{"formula": "tetragonal zinc orthostannate (Zn2SnO4)", "sg": "#91", "case": "Au at the Zn position, Wyckoff 4c, CN = 4 (O), d_avg = 1.99 Å, μi = μi(elemental phase)", "xc": "HSE06", "remark": "not checked against measurements", "midgap formation energy [eV]": 5.34, "most stable charge state with the Fermi level at midgap [e]": 0.00, "E_form at the VBM (q = +3) [eV]": 3.28, "E_form at the VBM (q = +1) [eV]": 4.53, "E_form at the VBM (q = 0) [eV]": 5.34, "E_form at the VBM (q = -1) [eV]": 7.40}
{"formula": "polar orthorhombic (Pca21) HfO2 with La on 12.5% of the cation sites and compensating vacancies on 3.12% of the O sites", "case": "(111) film at 0% biaxial strain, one quasi-random Hf28La4O62 cell, single domain, axis 1 the long one and 3 along the polarization as counted from fluorite", "xc": "r2SCAN+rVV10", "remark": "not checked against measurements", "effective thin-film piezoelectric coefficient d33,f (substrate-clamped, along the surface normal) [pm/V]": -0.79}